DFT results

With r²SCAN, we obtain for CdIrTeO6 (space group P-31c) a volume of 12.6 Å³ per atom.